Relaxed structures from a DFT study of interstitial Ru in Al7BN8 (Cm)

They can include metastable forms and reference structures, such as a clean host or a free molecule. Learned potentials proposed many of the starting structures, and made any amorphous part.

A periodic cell (Al105B15N120Ru, charge -1, atomic moments summing to 0.9 μB), relaxed in r2SCAN:
241
Lattice="9.7746 -9.1373 5.2844 -9.7746 -9.1373 -5.2844 4.8652 -9.1373 -10.5552" pbc="T T T"
Al 0.047 -22.856 -13.123
Al 0.047 -19.786 -13.123
N -1.862 -19.678 -13.086
N -1.845 -16.871 -13.081
Al 0.061 -16.764 -13.149
Al -4.849 -16.742 -13.131
Al 0.066 -13.695 -13.145
N 0.8 -21.321 -12.288
N 0.64 -18.27 -12.27
B -2.428 -18.243 -12.259
N -4.231 -15.224 -12.278
Al -2.393 -15.227 -12.265
N 0.799 -15.235 -12.318
N 2.967 -15.28 -10.841
N 2.964 -21.32 -10.671
N -1.895 -18.271 -10.666
N -1.897 -12.183 -10.68
Al -4.89 -15.221 -10.559
Al 0.002 -12.183 -10.56
N 3.182 -12.183 -10.6
N 3.117 -24.367 -10.529
Al 0.099 -21.321 -10.538
Al 4.861 -21.321 -10.531
Al -0.002 -18.267 -10.546
N 3.117 -18.273 -10.528
N -1.759 -15.234 -10.539
Al 0.114 -15.237 -10.548
Al 2.484 -13.777 -9.799
Al 2.484 -10.588 -9.799
N 5.615 -13.733 -9.725
N 5.614 -10.634 -9.726
N 5.467 -25.93 -9.626
Al 2.48 -22.873 -9.639
N 5.485 -22.823 -9.626
N 0.598 -19.777 -9.64
Al 2.479 -19.768 -9.639
N 5.484 -19.819 -9.627
N 0.624 -16.766 -9.636
Al 2.509 -16.758 -9.635
N -4.281 -16.729 -9.641
Al -2.397 -16.72 -9.646
N 5.467 -16.712 -9.626
N -4.256 -13.728 -9.641
Al -2.376 -13.736 -9.644
N 0.602 -13.688 -9.641
N 0.602 -10.678 -9.641
N 3.305 -14.332 -8.245
N 3.305 -10.035 -8.245
Al 5.061 -13.819 -7.961
Ru 3.113 -12.184 -7.979
Al 5.062 -10.548 -7.961
Al 0.053 -19.815 -7.864
Al 9.84 -19.809 -7.86
Al 0.075 -16.745 -7.861
Al 9.836 -16.741 -7.865
Al -4.799 -13.692 -7.866
Al -4.799 -10.673 -7.866
N 3.034 -22.929 -7.802
Al 4.947 -22.849 -7.847
N 7.923 -22.716 -7.793
N 7.923 -19.924 -7.793
Al 4.947 -19.793 -7.847
N 3.034 -19.712 -7.802
N 3.016 -17.034 -7.766
Al 4.925 -16.762 -7.847
N -1.844 -16.623 -7.805
N 7.93 -16.633 -7.797
N -1.826 -13.829 -7.798
N 7.913 -13.826 -7.801
Al 0.101 -13.721 -7.834
N -6.712 -10.783 -7.812
Al 0.101 -10.645 -7.834
N -1.827 -10.537 -7.798
N 3.017 -7.333 -7.766
N 0.646 -21.321 -6.999
Al 2.489 -21.321 -6.977
N 5.715 -21.321 -7.01
B 7.343 -21.32 -6.991
N 10.438 -21.32 -6.996
N 0.804 -18.295 -7.022
B 2.463 -18.312 -7.026
N 5.543 -18.28 -6.993
Al 7.381 -18.276 -6.98
N 10.574 -18.27 -7.033
Al 2.514 -15.368 -7.01
N 5.768 -15.269 -6.989
B 7.347 -15.261 -6.975
N -4.052 -15.225 -7.023
B -2.424 -15.221 -7.004
N 0.673 -15.238 -6.981
N 10.415 -15.234 -6.985
B -7.286 -12.183 -7.022
N -4.198 -12.183 -7.008
Al -2.36 -12.183 -6.973
N 5.464 -12.183 -7.022
Al 7.338 -12.183 -6.995
N -4.052 -9.14 -7.023
B -2.424 -9.145 -7.004
N 0.673 -9.128 -6.981
N 5.768 -9.097 -6.989
Al 2.515 -8.998 -7.01
N 0.67 -12.183 -6.813
B 2.196 -12.183 -6.375
N 12.742 -18.223 -5.556
N 2.986 -18.296 -5.385
N -1.91 -15.224 -5.408
N 7.88 -15.233 -5.381
N -6.717 -12.184 -5.44
N -1.91 -9.142 -5.408
N 2.986 -6.07 -5.385
N 3.144 -21.32 -5.255
Al 5.022 -21.32 -5.254
Al 0.132 -18.282 -5.267
Al 4.884 -18.282 -5.274
N 8.016 -18.269 -5.254
Al 9.888 -18.267 -5.264
Al -0.013 -15.239 -5.274
N 3.117 -15.223 -5.256
Al 5.003 -15.225 -5.263
Al 9.773 -15.237 -5.262
Al -4.842 -12.183 -5.289
Al 4.795 -12.183 -5.285
N 7.993 -12.183 -5.27
N -6.605 -9.118 -5.277
Al -4.743 -9.127 -5.268
Al -0.013 -9.127 -5.274
N 3.117 -9.143 -5.256
Al 5.003 -9.14 -5.263
Al 0.133 -6.084 -5.267
N -1.835 -12.183 -5.202
Al 0 -12.183 -5.098
N 2.864 -12.183 -5.019
N 0.621 -19.827 -4.37
Al 2.502 -19.835 -4.363
N 5.518 -19.775 -4.356
Al 7.399 -19.767 -4.36
Al -2.385 -16.783 -4.392
N 5.494 -16.774 -4.357
Al 7.377 -16.783 -4.361
N 0.62 -16.734 -4.364
Al 2.502 -16.743 -4.367
N 10.398 -16.738 -4.351
Al 12.284 -16.745 -4.351
N 5.47 -13.673 -4.367
Al 7.357 -13.672 -4.377
N 10.373 -13.727 -4.355
N 5.47 -10.693 -4.366
Al 7.357 -10.694 -4.377
Al -7.192 -10.637 -4.412
Al -7.284 -7.664 -4.36
N -4.26 -7.585 -4.369
Al -2.385 -7.583 -4.392
N 0.62 -7.632 -4.364
Al 2.502 -7.623 -4.367
N 0.621 -4.539 -4.37
Al 2.502 -4.531 -4.363
N 0.554 -13.762 -4.295
N -4.286 -13.694 -4.349
Al -2.416 -13.695 -4.338
N -4.286 -10.673 -4.349
Al -2.416 -10.671 -4.338
N 0.554 -10.604 -4.295
Al 2.433 -13.822 -4.234
Al 2.433 -10.543 -4.235
N -1.841 -16.845 -2.573
Al 0.076 -16.764 -2.587
Al 9.85 -16.759 -2.576
Al 4.959 -16.746 -2.579
Al 4.952 -13.724 -2.578
Al 9.827 -13.689 -2.58
Al 4.952 -10.641 -2.577
Al 0.076 -7.602 -2.587
Al 4.959 -7.619 -2.579
N -1.841 -7.521 -2.573
N -1.834 -4.694 -2.575
Al 0.085 -4.578 -2.593
N 7.931 -16.88 -2.521
N 3.044 -16.629 -2.518
Al 0.042 -13.711 -2.521
N -1.863 -13.581 -2.498
N 7.907 -13.576 -2.535
N -1.863 -10.786 -2.498
N 7.907 -10.79 -2.535
Al 0.042 -10.655 -2.521
N 3.044 -7.737 -2.518
N 3.062 -4.446 -2.527
N 3.031 -13.867 -2.443
N 3.031 -10.498 -2.443
B -2.412 -6.13 -1.765
Al -2.355 -3.046 -1.756
N 0.863 -3.046 -1.769
N 0.671 -18.273 -1.735
Al 2.508 -18.278 -1.707
Al -2.387 -15.237 -1.699
N 0.82 -15.242 -1.711
B 2.46 -15.234 -1.678
N 5.546 -15.233 -1.714
Al 7.388 -15.23 -1.714
N 10.578 -15.209 -1.738
B 12.238 -15.191 -1.742
B -2.439 -12.183 -1.702
N 0.65 -12.183 -1.696
Al 2.491 -12.183 -1.676
N 5.69 -12.183 -1.74
B 7.329 -12.183 -1.731
Al -2.387 -9.129 -1.699
N 0.82 -9.124 -1.71
B 2.459 -9.132 -1.678
N 5.546 -9.132 -1.714
Al 7.388 -9.136 -1.714
N 0.67 -6.094 -1.734
Al 2.508 -6.088 -1.707
N 2.98 -15.243 -0.092
N 7.863 -12.183 -0.143
N 2.98 -9.124 -0.092
Al 0.126 -15.241 0.04
Al 4.881 -15.232 0.004
N 8.028 -15.229 0.008
N 3.134 -12.183 0.043
Al 5.011 -12.183 0.022
Al 9.766 -12.183 0
Al 0.125 -9.126 0.04
Al 4.881 -9.134 0.004
N 8.028 -9.137 0.008
Al 0 -6.072 -0.01
N 3.17 -6.112 0.008
Al 5.032 -6.103 0.017
Al 0.201 -3.046 0.001
Al 0 -0.02 -0.011
Al 2.5 -13.68 0.927
N 5.502 -13.731 0.912
Al 7.384 -13.737 0.89
Al 2.5 -10.687 0.927
N 5.502 -10.636 0.912
Al 7.385 -10.629 0.89
Al 2.49 -7.566 0.925
N 5.515 -7.645 0.915
Al 2.583 -4.593 0.873
Al 9.859 -10.652 2.691
N 7.941 -10.535 2.71
B 7.362 -9.099 3.519

A periodic cell (Al105B15N120Ru, charge +1, atomic moments summing to 0.9 μB), relaxed in r2SCAN with forces of up to 0.10 eV/Å left:
241
Lattice="9.7746 -9.1373 5.2844 -9.7746 -9.1373 -5.2844 4.8652 -9.1373 -10.5552" pbc="T T T"
Al 0.019 -22.852 -13.126
Al 0.019 -19.79 -13.126
N -1.921 -19.685 -13.09
N -1.857 -16.869 -13.065
Al 0.056 -16.76 -13.138
Al -4.843 -16.69 -13.128
Al 0.068 -13.694 -13.135
N 0.768 -21.321 -12.288
N 0.619 -18.278 -12.27
N -4.23 -15.202 -12.262
Al -2.392 -15.211 -12.251
N 0.805 -15.234 -12.297
B -2.441 -18.202 -12.243
N 2.98 -15.295 -10.797
N 2.949 -21.321 -10.677
N -1.915 -18.262 -10.667
N -1.889 -12.183 -10.668
N 3.169 -12.183 -10.555
N 3.108 -24.348 -10.534
Al 0.064 -21.321 -10.543
Al 4.852 -21.321 -10.532
Al -0.018 -18.268 -10.547
N 3.108 -18.293 -10.534
Al -4.894 -15.213 -10.547
N -1.754 -15.223 -10.524
Al 0.115 -15.233 -10.534
Al 0.007 -12.183 -10.547
Al 2.51 -13.785 -9.809
Al 2.51 -10.582 -9.808
N 5.581 -13.742 -9.734
N 5.581 -10.624 -9.734
N 5.468 -25.922 -9.619
Al 2.459 -22.862 -9.641
N 5.479 -22.818 -9.621
N 0.571 -19.781 -9.641
Al 2.459 -19.779 -9.641
N 5.479 -19.823 -9.622
N 0.614 -16.771 -9.629
Al 2.494 -16.799 -9.644
N -4.285 -16.72 -9.631
Al -2.405 -16.708 -9.636
N 5.468 -16.719 -9.619
N -4.26 -13.725 -9.63
Al -2.385 -13.729 -9.637
N 0.641 -13.681 -9.617
N 0.64 -10.686 -9.617
N 3.254 -14.187 -8.133
N 3.254 -10.182 -8.131
Al 5.109 -13.901 -7.982
Al 5.11 -10.467 -7.981
Al 0.043 -19.816 -7.859
Al 9.842 -19.811 -7.85
Al 0.063 -16.755 -7.854
Al 9.831 -16.745 -7.854
Al -4.809 -13.691 -7.86
Al -4.809 -10.675 -7.861
N 3.023 -22.937 -7.802
Al 4.941 -22.838 -7.844
N 7.927 -22.712 -7.783
N 7.926 -19.93 -7.783
Al 4.941 -19.804 -7.844
N 3.023 -19.705 -7.802
N 3.02 -17.011 -7.777
Al 4.931 -16.814 -7.844
N -1.85 -16.623 -7.797
N 7.918 -16.635 -7.78
N -1.819 -13.82 -7.793
Al 0.087 -13.75 -7.838
N 7.854 -13.819 -7.805
Ru 3.165 -12.185 -7.757
N -6.722 -10.787 -7.811
Al 0.087 -10.617 -7.838
N -1.819 -10.546 -7.793
N 3.02 -7.356 -7.777
N 5.28 -12.184 -7.077
N 0.637 -21.321 -6.999
Al 2.478 -21.321 -6.974
N 5.713 -21.321 -7
B 7.344 -21.321 -6.99
N 10.442 -21.321 -6.979
N 0.801 -18.294 -7.021
B 2.457 -18.316 -7.027
N 5.544 -18.302 -6.978
Al 7.383 -18.293 -6.966
N 10.579 -18.271 -7.012
Al 2.499 -15.386 -6.979
N 5.741 -15.308 -6.975
B 7.334 -15.302 -6.958
N -4.054 -15.223 -7.018
B -2.432 -15.235 -6.989
N 0.666 -15.245 -6.974
N 10.393 -15.227 -6.986
B -7.295 -12.183 -7.034
N -4.209 -12.183 -7.001
Al -2.378 -12.183 -6.981
Al 7.297 -12.184 -7.014
N -4.055 -9.143 -7.018
B -2.433 -9.131 -6.989
N 0.666 -9.121 -6.974
N 5.742 -9.059 -6.975
Al 2.499 -8.98 -6.979
N 0.821 -12.183 -6.855
B 2.205 -12.184 -6.193
N 12.754 -18.209 -5.512
N 2.983 -18.293 -5.387
N -1.92 -15.227 -5.403
N 7.859 -15.242 -5.383
N -6.745 -12.184 -5.439
N -1.92 -9.14 -5.402
N 2.984 -6.073 -5.387
N 3.141 -21.32 -5.256
Al 0.128 -18.283 -5.263
Al 4.879 -18.291 -5.263
Al -0.026 -15.247 -5.266
Al 9.755 -15.236 -5.263
Al -4.865 -12.183 -5.29
N 7.933 -12.183 -5.29
N -6.617 -9.114 -5.273
Al -4.75 -9.125 -5.265
Al -0.027 -9.12 -5.266
Al 0.128 -6.083 -5.263
Al 5.017 -21.32 -5.246
N 8.02 -18.281 -5.239
Al 9.889 -18.271 -5.25
N 3.108 -15.225 -5.238
Al 4.99 -15.243 -5.242
N -1.815 -12.183 -5.224
Al 4.789 -12.183 -5.223
N 3.108 -9.141 -5.238
Al 4.99 -9.123 -5.242
Al 0.01 -12.183 -5.103
N 2.867 -12.183 -4.907
N 0.616 -19.828 -4.371
Al 2.495 -19.837 -4.366
Al 7.389 -19.776 -4.353
Al -2.397 -16.788 -4.381
Al 2.496 -16.754 -4.354
Al 7.37 -16.796 -4.351
N 0.615 -16.733 -4.361
Al 12.269 -16.705 -4.359
N 5.459 -13.682 -4.361
Al 7.348 -13.682 -4.369
N 10.345 -13.723 -4.356
N 5.459 -10.685 -4.361
Al 7.348 -10.685 -4.369
Al -7.206 -10.634 -4.428
Al -7.281 -7.653 -4.353
N -4.272 -7.586 -4.358
Al -2.397 -7.578 -4.381
N 0.615 -7.633 -4.361
Al 2.496 -7.611 -4.354
N 0.616 -4.538 -4.372
Al 2.495 -4.529 -4.366
N 5.514 -19.778 -4.345
N 5.489 -16.784 -4.347
N 10.388 -16.733 -4.344
N 0.551 -13.761 -4.303
N -4.302 -13.689 -4.35
Al -2.427 -13.692 -4.344
N -4.302 -10.678 -4.35
Al -2.427 -10.675 -4.344
N 0.551 -10.606 -4.303
Al 2.42 -13.86 -4.18
Al 2.42 -10.506 -4.181
N -1.85 -16.849 -2.555
Al 0.07 -16.756 -2.587
Al 4.956 -16.747 -2.568
Al 9.837 -16.749 -2.57
Al 4.95 -13.727 -2.557
Al 9.817 -13.688 -2.574
Al 4.95 -10.639 -2.557
Al 0.07 -7.61 -2.587
Al 4.956 -7.618 -2.568
N -1.85 -7.518 -2.555
N -1.833 -4.695 -2.55
Al 0.083 -4.582 -2.599
N 7.924 -16.881 -2.512
N 3.044 -16.629 -2.513
Al 0.025 -13.708 -2.521
N -1.878 -13.574 -2.506
N 7.897 -13.578 -2.532
N -1.878 -10.792 -2.506
N 7.898 -10.788 -2.532
Al 0.025 -10.658 -2.521
N 3.044 -7.737 -2.513
N 3.053 -4.442 -2.526
N 3.03 -13.874 -2.417
N 3.03 -10.491 -2.417
B -2.414 -6.139 -1.751
N 0.849 -3.046 -1.774
N 0.672 -18.267 -1.746
Al 2.509 -18.274 -1.711
Al -2.404 -15.226 -1.703
N 0.812 -15.237 -1.709
B 2.46 -15.227 -1.659
N 5.543 -15.236 -1.705
Al 7.383 -15.229 -1.701
N 10.576 -15.21 -1.736
B 12.231 -15.188 -1.742
B -2.457 -12.183 -1.705
N 0.642 -12.183 -1.7
Al 2.484 -12.183 -1.661
N 5.686 -12.183 -1.734
B 7.323 -12.183 -1.723
Al -2.404 -9.14 -1.703
N 0.812 -9.129 -1.709
B 2.46 -9.139 -1.66
N 5.543 -9.13 -1.705
Al 7.383 -9.137 -1.701
N 0.672 -6.099 -1.746
Al 2.509 -6.091 -1.711
Al -2.356 -3.046 -1.744
N 2.976 -15.239 -0.082
N 7.858 -12.183 -0.135
N 2.976 -9.128 -0.081
Al 0.016 -18.261 -0.038
Al 0.119 -15.228 0.04
Al 4.878 -15.23 0.013
N 8.025 -15.229 0.019
Al 5.009 -12.183 0.033
Al 9.76 -12.183 0
Al 0.12 -9.138 0.04
Al 4.878 -9.138 0.014
N 8.025 -9.138 0.019
Al 0.015 -6.105 -0.038
N 3.157 -6.115 0.011
Al 5.024 -6.104 0.02
Al 0.197 -3.046 -0.02
N 3.132 -12.183 0.051
Al 2.496 -13.675 0.937
N 5.502 -13.731 0.923
Al 7.383 -13.737 0.902
Al 2.496 -10.692 0.937
N 5.502 -10.636 0.924
Al 7.384 -10.629 0.902
Al 2.494 -7.577 0.931
N 5.503 -7.644 0.926
Al 2.568 -4.596 0.857
Al 9.858 -10.647 2.685
N 7.942 -10.533 2.734
B 7.361 -9.091 3.533

A periodic cell (Al105B15N120Ru, charge +3, atomic moments summing to 0.9 μB), relaxed in r2SCAN with forces of up to 0.13 eV/Å left:
241
Lattice="9.7746 -9.1373 5.2844 -9.7746 -9.1373 -5.2844 4.8652 -9.1373 -10.5552" pbc="T T T"
Al 0.041 -22.82 -13.147
Al 0.039 -19.8 -13.145
N -1.873 -19.66 -13.088
N -1.857 -16.876 -13.094
Al 0.031 -16.823 -13.15
Al -4.845 -16.744 -13.141
N 0.811 -21.309 -12.303
B -2.457 -18.29 -12.283
N 0.642 -18.302 -12.271
Al -2.418 -15.299 -12.251
N -4.25 -15.236 -12.266
N 0.919 -15.406 -12.192
N 2.961 -21.319 -10.68
N -1.921 -18.267 -10.701
N 2.977 -15.333 -10.652
N -1.975 -12.242 -10.679
Al 4.842 -21.308 -10.559
Al -0.026 -18.289 -10.556
Al -4.933 -15.236 -10.55
Al -0.051 -12.191 -10.565
Al 4.88 -27.39 -10.545
N 3.103 -24.355 -10.533
Al 0.113 -21.315 -10.55
N 3.119 -18.306 -10.512
Al 0.083 -15.254 -10.483
N -1.774 -15.236 -10.539
N 3.114 -12.169 -10.539
N 0.596 -13.682 -9.667
Al 2.478 -13.678 -9.655
N 5.459 -13.733 -9.653
N 0.58 -10.689 -9.662
N 5.486 -25.89 -9.628
Al 2.469 -22.868 -9.647
N 5.423 -22.817 -9.638
N 0.608 -19.773 -9.646
Al 2.478 -19.794 -9.624
N 5.501 -19.83 -9.619
Al 2.475 -16.863 -9.557
N 0.598 -16.798 -9.616
N -4.295 -16.729 -9.641
Al -2.419 -16.739 -9.645
N 5.497 -16.739 -9.639
Al -2.442 -13.792 -9.584
N -4.314 -13.741 -9.622
Al 2.477 -10.667 -9.632
N 5.481 -10.621 -9.64
N 8.162 -19.571 -8.04
Al 4.891 -22.893 -7.857
Al 0.07 -19.793 -7.879
Al 4.966 -16.768 -7.854
Al 9.813 -16.644 -7.851
Al 0.066 -13.712 -7.86
Al 4.938 -13.694 -7.867
Al 4.939 -10.666 -7.864
Al 0.05 -10.645 -7.865
N 3.007 -22.97 -7.796
Al 4.959 -19.79 -7.837
N 3.051 -19.684 -7.786
N 3.047 -16.891 -7.764
Al 0.052 -16.74 -7.843
N -1.861 -16.617 -7.809
N 7.908 -16.558 -7.803
N -1.854 -13.831 -7.792
N 7.901 -13.805 -7.814
Al -4.851 -13.693 -7.84
N 3.019 -13.585 -7.822
N -6.75 -10.765 -7.803
N 3.019 -10.776 -7.807
Al -4.831 -10.658 -7.848
N -1.866 -10.533 -7.814
N 3.019 -7.479 -7.79
N 7.708 -22.671 -7.737
N 0.657 -21.306 -7.025
Al 2.487 -21.319 -6.981
N 10.437 -21.264 -7.005
N 0.823 -18.272 -7.016
B 2.455 -18.275 -6.974
N 5.572 -18.287 -6.992
Al 7.415 -18.21 -7.002
N -4.077 -15.229 -7.015
B -2.444 -15.228 -6.99
N 0.651 -15.224 -7.002
Al 2.493 -15.225 -6.978
N 5.693 -15.224 -7.029
B 7.325 -15.203 -7.013
N 10.418 -15.167 -6.986
B -7.333 -12.159 -7.003
N -4.246 -12.178 -6.999
Al -2.404 -12.176 -6.985
N 0.808 -12.177 -7.031
B 2.435 -12.176 -7.01
N 5.523 -12.18 -7.015
Al 7.361 -12.174 -6.994
N -4.073 -9.121 -7.018
B -2.448 -9.126 -7.007
N 0.637 -9.135 -7
Al 2.477 -9.133 -6.984
N 5.693 -9.132 -7.025
N 5.648 -21.366 -6.939
N 10.666 -18.079 -6.931
B 7.095 -21.681 -6.718
N 2.977 -18.272 -5.393
N 12.763 -18.236 -5.374
N -1.911 -15.219 -5.404
N 7.856 -15.223 -5.413
N -6.808 -12.17 -5.412
N 2.967 -12.18 -5.418
N -1.918 -9.129 -5.396
N 2.944 -6.085 -5.394
Al 4.877 -18.267 -5.277
N 8.016 -18.28 -5.265
Al 0.128 -18.244 -5.268
Al -0.008 -15.212 -5.281
N 3.132 -15.218 -5.258
Al 5.008 -15.226 -5.277
Al 9.754 -15.206 -5.274
Al -4.903 -12.179 -5.282
N -1.756 -12.176 -5.268
Al 0.12 -12.176 -5.268
Al 4.866 -12.18 -5.303
N 8.012 -12.175 -5.275
N -6.627 -9.122 -5.26
Al -4.751 -9.133 -5.26
Al -0.02 -9.142 -5.283
N 3.114 -9.129 -5.261
Al 4.989 -9.128 -5.276
Al 0.135 -6.093 -5.266
N 3.079 -21.314 -5.24
Al 4.927 -21.319 -5.18
Al 9.887 -18.232 -5.213
N 0.585 -19.797 -4.363
Al 2.475 -19.808 -4.356
Al 7.341 -19.751 -4.362
Al -2.386 -16.757 -4.364
N 5.493 -16.768 -4.362
Al 7.373 -16.774 -4.375
N 0.617 -16.708 -4.364
Al 2.498 -16.705 -4.369
N -4.278 -13.677 -4.367
Al -2.396 -13.662 -4.373
N 0.611 -13.717 -4.359
Al 2.489 -13.727 -4.379
N 5.497 -13.679 -4.394
Al 7.377 -13.669 -4.396
N 10.373 -13.716 -4.359
N -4.277 -10.682 -4.362
Al -2.396 -10.695 -4.375
N 5.487 -10.675 -4.398
Al 7.366 -10.684 -4.403
Al -7.278 -10.616 -4.377
N 0.609 -10.632 -4.364
Al 2.486 -10.63 -4.385
Al -7.283 -7.648 -4.376
Al -2.386 -7.583 -4.361
N 0.576 -7.639 -4.35
Al 2.468 -7.646 -4.374
N 0.568 -4.523 -4.381
Al 2.453 -4.534 -4.359
N 5.472 -19.768 -4.347
N 10.367 -16.695 -4.332
Al 12.246 -16.695 -4.343
N -4.261 -7.575 -4.346
N -1.886 -4.281 -2.737
Al 9.827 -16.754 -2.565
Al 0.096 -16.721 -2.585
Al 4.961 -16.725 -2.582
Al 0.081 -13.674 -2.582
Al 4.96 -13.731 -2.638
Al 9.846 -13.688 -2.59
N 7.931 -10.759 -2.573
Al 0.091 -10.672 -2.587
Al 4.95 -10.619 -2.64
Al 0.095 -7.608 -2.564
Al 4.939 -7.616 -2.578
Al 0.023 -4.504 -2.606
N 7.911 -16.874 -2.524
N -1.812 -16.795 -2.518
N 3.044 -16.598 -2.519
N 3.051 -13.814 -2.52
N -1.834 -13.555 -2.527
N 7.932 -13.571 -2.549
N -1.826 -10.813 -2.534
N 3.043 -10.532 -2.528
N 3.013 -7.717 -2.538
Al -3.727 -4.688 -2.515
N 3.007 -4.422 -2.523
N -1.84 -7.559 -2.44
N 5.747 -12.171 -1.873
B 7.39 -12.142 -1.832
N 0.674 -18.228 -1.707
Al 2.511 -18.248 -1.7
Al -2.387 -15.176 -1.705
N 0.84 -15.2 -1.732
B 2.458 -15.217 -1.738
N 5.545 -15.204 -1.704
Al 7.388 -15.226 -1.727
N 10.578 -15.222 -1.732
B 12.201 -15.229 -1.71
B -2.426 -12.192 -1.736
N 0.688 -12.172 -1.695
Al 2.522 -12.175 -1.717
Al -2.39 -9.254 -1.675
N 0.825 -9.135 -1.733
B 2.458 -9.104 -1.742
N 5.539 -9.143 -1.719
Al 7.381 -9.127 -1.723
Al 2.467 -6.063 -1.718
N 0.603 -6.042 -1.746
N 0.801 -3.006 -1.746
Al -2.287 -2.79 -1.698
B -2.477 -6.621 -1.428
Al 5.189 -12.197 -0.172
N 7.886 -12.109 -0.248
N 2.993 -9.09 -0.195
N 2.992 -15.22 -0.109
Al 0.095 -15.238 0.004
Al 4.881 -15.236 0.009
N 8.022 -15.23 0.017
Al 9.802 -12.146 -0.034
Al 0.124 -9.141 0.024
Al 4.878 -9.133 -0.01
N 8.018 -9.103 0.005
Al 0.024 -6.109 -0.002
N 3.124 -6.074 0.003
Al 5.007 -6.087 0.021
Al 0.145 -3.03 0.02
N 3.185 -12.182 0.068
Al 7.534 -13.633 0.729
Al 2.481 -10.562 0.827
Al 2.38 -13.733 0.851
N 5.557 -13.719 0.938
N 5.55 -10.712 0.924
Al 7.471 -10.606 0.886
N 5.495 -7.653 0.931
Al 2.51 -7.558 0.904
Al 2.488 -4.587 0.904
Ru 4.181 -12.297 1.957
Al 9.876 -10.585 2.704
Al 5.188 -10.358 2.744
N 7.933 -10.356 2.752
B 7.412 -8.976 3.593
